Q: What does PBEsol on HSE06 geometries give for a hafnium substitutional on aluminum next to a hafnium substitutional on aluminum in wurtzite aluminum nitride (charge -1, spin 1/2, about Cs symmetry, nucleus: Al with 4 N at 1.86 to 1.90 Å, 3.14 Å from the atom with the most spin, mean of 2 alike) (remark: the isotropic part lacks core polarization)?
A: The a_iso(²⁷Al) is 11.0 MHz and the ²⁷Al anisotropic hyperfine constant b (A∥ = a + 2b) is 0.20 MHz.

Q: What does HSE06 give for Ir on Al's site in α-Al2O3 in R-3c (charge +2, spin 1, about C1 symmetry, nucleus: Al with 6 O at 1.81 to 2.04 Å, 2.89 Å from the atom with the most spin) (remark: the isotropic part lacks core polarization)?
A: The a_iso(²⁷Al) is 7.08 MHz and the ²⁷Al anisotropic hyperfine constant b (A∥ = a + 2b) is 1.17 MHz.